DFT results

[HSE06 on r²SCAN geometries] amorphous InZnO_x (In/Zn = 2/1), O atom (bonded to 2 In and 1 Zn at 1.99 to 2.11 Å), pristine structure from quench run 2 (remark: such values missed their lab check; a learned potential made the glass): electric quadrupole coupling constant C_Q of the O-17 nucleus = 5.60 MHz
[rev-vdW-DF2] Rh(C2H4)Cp adsorbed on Rh(111): minimum Rh(ads)-Rh(surf) bond distance = 2.46 Å, nearest-neighbour C_ads–Rh_surf distance = 2.11 Å, r_max(Rh–C), adsorbate-internal bonds = 2.14 Å, maximum C-C bond length within the adsorbate = 1.49 Å, r(Rh–H) within the adsorbate = 1.94 Å, r(C–H) within the adsorbate = 1.16 Å
[ωB97X-D3(BJ)] product complex for the gas-phase ligand-exchange reaction WOCl4 + AlI3 → WOCl3I + AlClI2, spin singlet: Al–Cl distance (bond formed in the reaction) = 2.19 Å, Mayer bond order of the Al–Cl bond formed in the reaction = 0.83
[optB88-vdW//rev-vdW-DF2] CH3N* → CH2N* + H* on the Si-terminated TaSi2(10-12) surface (remark: not checked against measurements; the surface itself rearranges): reaction energy relative to isolated adsorbed species, without coadsorbate interactions = 0.45 eV
[r2SCAN] amorphous In-Ga-Zn oxide (In:Ga:Zn = 2:2:1), Ga atom (bonded to 5 O; 3.88 Å from the defect) at interstitial H (charge -1; as H on metal; nearest metals Zn at 1.8 Å, In at 1.8 Å, Ga at 2.5 Å, Ga at 3.1 Å and In at 3.2 Å) (remark: not checked against measurements; a learned potential made the glass; usually not the lowest form at this charge; without the cell's charged background, about 0.2 eV higher per unit of positive charge; with the core hole its sign may differ): Ga 1s binding energy shift in the initial-state approximation, relative to the Ga mean in the pristine film = -0.34 eV, change in the atom's initial-state Ga 1s binding energy on introducing the defect = -0.12 eV
[ωB97M-V//ωB97X-D3(BJ)] gas-phase ion-pair formation e⁻ + GeH2(py) → GeH2⁻ + pyridine⁺ + e⁻, py: pyridine (remark: not checked against measurements): thermochemical threshold at 0 K = 9.13 eV
[ωB97M-V//ωB97X-D3(BJ)] gaseous MoCl2(OH)⁻, quintet, anion of: dichloro(hydroxo)molybdenum: Eel(S = 1) − Eel(S = 2) = 0.48 eV
[HSE06 (partly with r²SCAN force constants) + T-matrix and Boltzmann transport] bixbyite In2O3, Li_In, 1 × 10²⁰ cm⁻³ defects in the -2 charge state on C2 indium sites, excluding phonon scattering by free carriers (remark: the same calculation in r2SCAN missed its lab check on dopants that give free carriers; the change in the bonds probably reaches beyond the atoms calculated; rough, as an atom is too loosely held to be harmonic): avg. phonon-defect scattering rate (ΔM only, f = 0.5 THz) = 0.013 ns⁻¹, avg. phonon-defect scattering rate (ΔM only, f = 1 THz) = 0.18 ns⁻¹, avg. phonon-defect scattering rate (ΔM only, f = 1.5 THz) = 0.85 ns⁻¹, avg. phonon-defect scattering rate (ΔM only, f = 2 THz) = 2.4 ns⁻¹, avg. phonon-defect scattering rate (ΔM only, f = 3 THz) = 11 ns⁻¹, avg. phonon-defect scattering rate (ΔM only, f = 4 THz) = 35 ns⁻¹
[r²SCAN+rVV10] isolated Mo atom on substrate-free 1H-MoS2 single layer with two side-by-side through-thickness S divacancies, adatom at its binding site: QB(Mo) = 0.65 e, Mo magnetic moment (Hirshfeld) = 0.00 μ_B, total spin moment M_tot = 0 μ_B, r_min(Mo–S) = 2.37 Å, minimum Mo-Mo interatomic separation = 2.46 Å
[r²SCAN on HSE06 geometries] baddeleyite (ZrO2), O_i, spin-1/2 center with charge -1 and roughly C1 symmetry (remark: this charge is never the stable one): total spin-up minus spin-down population of the O atoms = 1.04 electrons, total spin-up minus spin-down population of the Zr atoms = -0.04 electrons
[HSE06 on r²SCAN geometries] O-site-doped ZnO (P63mc, [H]/([H]+[O]) = 2.78%, N_H = 1.2×10²¹ cm⁻³), periodically repeated neutral impurity with 3m point symmetry, at the pure host's r2SCAN lattice constants, SOC not included (remark: not checked against measurements; another form is close in energy, and other methods may prefer it): doped-to-undoped band velocity ratio at the Fermi surface, corrected for supercell band folding = 0.88, spectral weight of the unfolded band at the Fermi surface = 86 %, H band character at EF = 0.8 %, band weight on replaced host atom (undoped, at FS) = 1.5 %
[harmonic transition-state theory on optB88-vdW//rev-vdW-DF2] bond scission of adsorbed CHCHCHCHCCHC that gives CHCCHCHCCHC* and H* on ruthenium (10-11) (remark: the same calculation in rev-vdW-DF2 missed its lab check on barriers; close to its periodic image, so may depend on the cell's size): log10(kf/s⁻¹) at 200 °C = 10.3, log10(kf/s⁻¹) at 300 °C = 10.8, log10(kf/s⁻¹) at 400 °C = 11.1, base-10 logarithm of the per-site reverse rate constant in s⁻¹ at 300 °C and unit coverages = 6.9
[ωB97X-D3(BJ)] gaseous FeBr2(CO)4⁺, doublet, cation of: dibromotetracarbonyliron: ZPE = 1.001 eV
[HSE06-D3(BJ)//r²SCAN+rVV10] clean GaN(10-10), etch step PF3(g) → F (on 1 Ga) + PF2 (on 1 Ga and 1 N) (PF3 breaking its P-F bond), in-plane cell area of 0.99 nm² (remark: not checked against measurements; the path starts from an adduct; the saddle covers only a later part of the step): activation barrier relative to the adsorbed reactants = 0.05 eV, transition state energy ETS referenced to the free reactants = -0.69 eV, overall barrier height (largest energy of any state relative to any preceding state) = 0.05 eV
[PBEsol] fully passivated Si(100)-2×1 with one NH2 on each dimer atom along one side of the row and one H on each along the other, band of the antisymmetric N-H stretch of weakly hydrogen-bonded NH2 bonded to Si (one mode per cell) at the reacting site after the step N-H* + MoO2Cl2 → N-MoO2Cl* + HCl, simulation cell of 1.2 nm² (remark: not checked against measurements; the product may have lower forms): absolute IR intensity A per cell (E-field perpendicular to the surface) = 1.4 km/mol
[HSE06 + Boltzmann transport with a constant mean free path] LuRhIn [#62], crystal structure from r2SCAN, cell edges b, a, c in order of increasing length (remark: the same calculation in r2SCAN missed its lab check; so anisotropic that a polycrystal's value can lie far from the mean): 295 K Hall concentration (unsigned, from the mean Hall coefficient) = 1.87 ×10²² cm⁻³, Hall mobility μH at 295 K per nanometer of mean free path = 1.89 cm² V⁻¹ s⁻¹
[r²SCAN+rVV10] clean Mo(110), F atom (bonded to Si) of intact adsorbed SiF4, adsorbate coverage of 0.89 per nm² (remark: at best metastable, as a reacted form is lower): length of the F–Si bond = 1.59 Å, height along the surface normal, measured from the adsorbate-free slab's topmost heavy atom = 3.6 Å
[r2SCAN] Ga DB (As_2O back-bonded) near Al2O3/In0.5Ga0.5As(001) with cation termination, 0.5 Å into the In0.5Ga0.5As from interface 2, the lower cation-terminated (001) face of In0.5Ga0.5As against Al2O3, total charge +1, reaction: Ga-H + H in a bond of the channel → bare Ga + H2 (remark: one path at one site in one model; the bonds that change differ from those named; only H's modes are counted; not checked against measurements): zero-point energy correction to the forward activation energy, with hydrogen = -0.043 eV, ZPE correction to the forward barrier (D) = -0.031 eV, zero-point energy correction to the reverse barrier for hydrogen = -0.031 eV, ZPVE correction to the reverse reaction barrier with D = -0.022 eV, ZPE(final state) − ZPE(initial state), H isotope = -0.012 eV, zero-point energy correction to the reaction energy, with deuterium = -0.008 eV
[a mean-field microkinetic model on r²SCAN+rVV10//rev-vdW-DF2 (worse than guessing on published processes)] ABC-type thermal ALD of IrSi (A = Ir(CH2CHCH2)3, B = SiHCl3, C = H2) on Si-terminated IrSi(011) (cell axes b < a < c), doses: 10 Pa for 2 s then 100 Pa for 10 s then 100 Pa for 10 s, with 5 s purges (remark: this model missed its lab check; growth from the precursor alone may be false; the model has no sink for the precursor's carbon, so any that stays limits growth; no growth of IrSi; that may be false, as this functional puts deposition too far uphill): net growth per cycle of iridium at a deposition temperature of 100 °C = 0.00 atoms/nm², net growth per cycle of silicon at a deposition temperature of 100 °C = 0.00 atoms/nm², net growth per cycle of iridium at a deposition temperature of 200 °C = 0.00 atoms/nm², net growth per cycle of silicon at a deposition temperature of 200 °C = 0.00 atoms/nm²
[DD-PBE0 on HSE06 geometries] β-Si3N4 [#176], (P_Si + P_Si) complex, charge +1, spin 1/2, about C1 symmetry, nucleus: Si with 4 N at 1.73 to 1.76 Å, 2.94 Å from the atom with the most spin (remark: this charge is never the stable one; the isotropic part lacks core polarization): ²⁹Si isotropic hf coupling (Axx + Ayy + Azz)/3 = -21.2 MHz, b(²⁹Si) (A∥ = a + 2b) = -0.87 MHz
[scalar-relativistic r²SCAN] an isolated pair of neutral K and Co atoms, lowest electronic state found, the interaction energy over the bare nuclei's repulsion (remark: not checked against measurements; r2SCAN's free Co atom has a configuration that isn't the lowest in CCSD(T)): screening function at r = 1.4 Å = 0.00177, screening function at r = 1.5 Å = 0.00120, screening function at r = 1.6 Å = 0.000758, screening function at r = 1.8 Å = 0.000271, screening function at r = 2 Å = 1.47e-05, screening function at r = 2.2 Å = -0.000179
[RPBE ΔSCF on r²SCAN+rVV10 geometries] bare CoSi2(111), ending in a Si-Co-Si trilayer, C atom (bonded to 3 C and Pt) of intact adsorbed Pt(MeCp)Me3, coverage 0.91 per nm² (remark: not checked against measurements): core-level C 1s binding-energy shift (relative to C bonded to 3 C and Pt in gaseous Pt(MeCp)Me3, after adding the adsorbate-free surface's work function) = -0.33 eV
[r²SCAN (VASP)] SiC [P63mc], Ge on Si's site at the stacking fault (4,1) on (0001), 4H polytype, Zhdanov numbers counted towards the Si face, charge 0: net atomic charge of Ge from Bader analysis, site nearest the fault plane = 1.5 e, distance from Ge on the site closest to the fault plane to its nearest C neighbor = 1.953 Å, Ge off-site displacement (site nearest the fault plane) = 0.00 Å, germanium Bader net charge away from the fault (bulk-like site) = 1.5 e, distance from Ge to its nearest C neighbor in the bulk-like region far from the fault = 1.955 Å, off-site shift Δr(Ge) at a site remote from the fault = 0.00 Å
[r2SCAN] MoSi2 [#139], Ge diffusing interstitially: local magnetic moment on Ge in the most stable configuration = 0.0 μ_B, relaxation volume in the lowest-energy state = 21.3 Å^3, shortest Ge-Si distance in the lowest-energy state = 2.53 Å, shortest Ge-Mo distance in the lowest-energy state = 2.57 Å